Simulation summary

* BN, primary knock-on nitrogen atom, hexagonal BN structure, bonded to 3 B, 192-atom cell at 0 K, at r2SCAN+rVV10's lattice, kicked about 3° off [0001], 88° from pointing at a bonded neighbour, on a line that passes 0.2 Å from the B atom 3.2 Å ahead, one trajectory after a recoil of 32.6 eV: RPBE on r2SCAN geometries (remark: not checked against measurements) maximum potential energy along the trajectory relative to the perfect crystal 23.12 eV
* AlF3, recoiling F atom, α-AlF3 structure, bonded to 2 Al, 176-atom cell at 0 K, kicked about 3° off [0001], 54° from pointing at a bonded neighbour, on a line that passes 0.8 Å from the F atom 4.1 Å ahead, one trajectory after a recoil of 15.7 eV: RPBE on r2SCAN geometries (remark: not checked against measurements) maximum potential energy along the trajectory relative to the perfect crystal 11.60 eV
* MoS2, recoiling Mo atom, 2H polytype, bonded to 6 S, 150-atom cell at 0 K, at r2SCAN+rVV10's lattice, kicked along [-0.32 1 -0.68 -0.47], 16° from pointing at a bonded neighbour, on a line that passes 0.7 Å from the S atom 2.3 Å ahead, one trajectory after a recoil of 22.6 eV: r2SCAN molecular dynamics excess potential energy over the defect-free crystal at t = 6.38 fs 2.47 eV, excess potential energy over the defect-free crystal at t = 10 fs 5.66 eV, excess potential energy over the defect-free crystal at t = 14.11 fs 8.32 eV, excess potential energy over the defect-free crystal at t = 20.18 fs 7.46 eV, excess potential energy over the defect-free crystal at t = 30.93 fs 9.11 eV, excess potential energy over the defect-free crystal at t = 45.97 fs 12.32 eV
* cubic GaP in F-43m, primary knock-on gallium atom, 144-atom simulation box at 0 K, individual trajectory at recoil energy 13.1 eV, 4 bonded P neighbours, impulse along [0.27 -0.77 1] at 48° to the direction towards one of them, Ga atom 3.8 Å forward along the recoil axis and 0.9 Å off it: RPBE on r2SCAN geometries (remark: not checked against measurements) maximum potential energy along the trajectory relative to the perfect crystal 9.17 eV